Task: estimate the LAK on r2SCAN geometries result for a Zn atom (bonded to 4 O at 1.90 to 2.00 Å) in amorphous In-Ga-Zn oxide (In:Ga:Zn = 1:2:1) (defect-free, quenched sample 3) (remark: such values missed their lab check; a learned potential made the glass).
Answer: ⁶⁷Zn quadrupole coupling C_Q (eQV_zz/h) 17.4 MHz

Task: estimate the LAK on r2SCAN geometries result for a Ga atom (neighbours O at 1.85, 1.86 and 1.87 Å; H at 1.57 Å; nearest metal Ga at 3.03 Å; 1.57 Å from the defect) at interstitial H (charge -1; as H on metal; nearest metals Ga at 1.6 Å, Ga at 2.4 Å, Zn at 2.4 Å, Ga at 2.8 Å and Zn at 2.9 Å) in amorphous oxide with a metal composition of In:Ga:Zn = 1:3:2 (remark: such values missed their lab check; a learned potential made the glass; usually not the lowest form at this charge; includes a lasting rearrangement of the glass).
Answer: ⁷¹Ga quadrupolar coupling constant C_Q -18.2 MHz and asymmetry parameter of the nuclear quadrupole interaction 0.63

Q: What does HSE06 give for F on O's site next to Sn on Hf's site in monoclinic HfO2 in P21/c (in its lowest form at each charge) (remark: not checked against measurements)?
A: The formation energy relative to the unstrained crystal at -1.5% hydrostatic volume strain, charge +1, Fermi energy at the valence band edge is -12 meV, the formation energy relative to the unstrained crystal at +1.5% hydrostatic volume strain, charge +1, Fermi energy at the valence band edge is -7 meV, the ΔE_form (-2% biaxial strain, (001) plane, q = +1, EF at VBM) is -142 meV, the ΔE_form (+2% biaxial strain, (001) plane, q = +1, EF at VBM) is 58 meV, the formation energy relative to the unstrained crystal at -1% strain under [100] uniaxial stress, charge +1, Fermi energy at the valence band edge is -40 meV and the formation energy relative to the unstrained crystal at +1% strain under [100] uniaxial stress, charge +1, Fermi energy at the valence band edge is 35 meV.

Task: estimate the RPBE//rev-vdW-DF2 result for Al(CH3)F2 adsorbed on Al/Ir-terminated IrAl(110) (remark: the same calculation in rev-vdW-DF2 missed its lab check on binding energies).
Answer: harmonic Gibbs free energy of adsorption at 10 Pa and 200 °C 0.07 eV, harmonic Gibbs free energy of adsorption at 10 Pa and 300 °C 0.35 eV and harmonic Gibbs free energy of adsorption at 10 Pa and 400 °C 0.62 eV